{"formula": "MnOsIr₃", "sg": "Cm, No. 8", "xc": "DFT (r2SCAN)", "magnetization M [Bohr magnetons per atom]": 0.00}